formula & symmetry & case & method & electronic band gap from the Hammer–Hansen–Nørskov (RPBE) functional [eV] \\
\hline
ZrMoN & P4/nmm & compare: mixture & RPBE & 0.00 \\
HfNi$_4$As$_2$ & P4$_2$/mnm & compare: elements & RPBE & 0.00 \\
Sr$_4$Pd$_5$Zn$_3$ & P$\bar{6}$m2 & compare: mixture & RPBE & 0.00 \\
MnP-type PdGe & Pnma & compare: elements & RPBE & 0.00 \\
Ni$_8$Si & I4/mmm & compare: mixture & RPBE & 0.00 \\
Zr$_6$CoAl$_2$ & P$\bar{6}$2m & compare: mixture & RPBE & 0.00 \\